First-principles data

At the MACE-MPA-0 (machine-learned potential) level, GeTa4C4Sn (No. 156) shows a V/N of 15.6 Å³/atom. According to PET-OMAD-S (machine-learned potential), Ga7P2As5 (No. 160) has a V/N of 21.9 Å³/atom. According to DFT (LDA), SnPbGe2 (No. 115) (uniaxial strain ε = -0.75% along [100]) has a V/N of 28.1 Å³/atom. At the DFT-HSE06 level, CaFe2O4-type CaCo2O4 (+1% [100] uniaxial strain, lateral dimensions fixed) shows a theoretical lowest direct bandgap of 3.479 eV. At the DFT-PBEsol level, SiGe (No. 187) shows a Hill shear modulus of 55.29 GPa, an E_Hill of 135.4 GPa, an elastic constant C11 of 165.9 GPa, an elastic constant C12 of 46.60 GPa and an elastic constant C13 of 30.83 GPa. At the DFT-PBE level, In5PAs2Sb2 (No. 160) (under biaxial strain of +1% in the (0001) plane) shows a unit cell dimension a of 4.514 angstrom, a c-axis length of 54.55 angstrom, a mass per unit volume of 5.166 g/cc, a mean distance to the closest neighbouring atom of 2.710 angstrom, a minimum first-shell coordination distance d_min of P of 2.581 angstrom and a maximum first-shell bond length around phosphorus of 2.705 angstrom. According to GFN1-xTB (tight binding), SnSi7 (No. 215) has a H_V (empirical estimate) of 5.975 GPa, a longitudinal sound speed in the polycrystalline material of 6.956 km/s, a speed of sound (shear waves, polycrystal) of 3.726 km/s and a θ_D from elastic constants of 435.9 K. At the DFT-r2SCAN level, Hf2W2C3 (No. 166) (remark: doubtful: it includes the strain energy of another functional's geometry) shows a formation energy from the elements of -0.28 eV/atom. According to DFT (LDA), Pt2CoNiSi4 (No. 6) (remark: doubtful: it includes the strain energy of another functional's geometry) has a formation energy from the elements of -0.71 eV/atom. At the SevenNet-l3i5 (machine-learned potential) level, InGa4N5 (No. 44) shows a V/N of 12.6 Å³/atom. At the PBE0@PBE level, Sn3Si5 (No. 15) (uniaxial strain ε = -3.6% along [100]) shows a theoretical lowest direct bandgap of 1.406 eV. According to r2SCAN+D3(BJ), BiSb3Se3Te3 (No. 160) (under biaxial strain of -0.75% in the (001) plane) has an E_strain of 0.933 meV/atom and a half-trace of the in-plane stress tensor (compression negative) of -0.651 GPa. At the CHGNet 0.3.0 (machine-learned potential) level, Pb3ZnSe4 (No. 166) (at a pressure of 6 GPa) (remark: doubtful: it relaxed to a cell whose proportions differ from the given one's by over 8%) shows a V/N of 24.3 Å³/atom. According to DFT-PBE, In3P2As (No. 156) has a formation energy from the elements of -0.24 eV/atom. At the RPBE level, Pb2ZrSnO6 (P4mm) shows a formation energy from the elements of -1.89 eV/atom. According to DFT-PBE, Sn3SSe2 (No. 71) has a Hill shear modulus of 29.14 GPa, an E_Hill of 73.21 GPa, a Hill-averaged Poisson ratio of 0.256, a longitudinal sound speed in the polycrystalline material of 3.978 km/s, a speed of sound (shear waves, polycrystal) of 2.277 km/s and a θ_D from elastic constants of 251.4 K.